Simulation summary

Within HSE06, a Ga-site vacancy close to the interface of SiO2 on the polar GaN faces (d = 3.3 Å into GaN from interface 1, the (0001) (Ga-polar) face of GaN against SiO2, 4-fold N coordination, Fermi level at the GaN valence-band maximum, vs. α-Ga) (remark: one site in one model; a hybrid's energy for a metal is a doubtful reference; not checked against measurements) is found to have a formation energy (q = 0) of 7.43 eV and a formation energy (q = -1) of 8.53 eV.
the reaction SiBrN(CH3)2* → SiN(CH3)2* + Br* on tetragonal MoSi2(110) was studied in non-spin-polarized r2SCAN+rVV10//rev-vdW-DF2 in VASP (remark: the same calculation in rev-vdW-DF2 missed its lab check; these minima needn't be the lowest), where its forward energy barrier measured from the nearest reactant-side minimum along the reaction path equals 0.008 eV and its barrier of the reverse reaction from the nearest minimum on the product side of the transition state equals 0.355 eV.